First-principles data

Within HSE06 at r2SCAN's lattice, N on As's site next to Zn on Ga's site in zinc-blende GaAs (F-43m) (charge -1, C3v symmetry) is found to have a mean N–Ga distance over 3 neighbors of the defect N atom in a 64-site cell with one k-point of 2.024 Å. Within HSE06 at r2SCAN's lattice, N on O's site in beta-Ga2O3 (C2/m) (charge 0, at a 3-fold site of O, Cs symmetry) is found to have an interatomic distance d_N–Ga from the defect N, averaged over 3 adjacent Ga atoms of 1.905 Å.